Calculated properties

Calculations on triclinic LiMnVP3O12 (space group P-1) with r2SCAN+U yield a volume of 12.2 Å³/atom.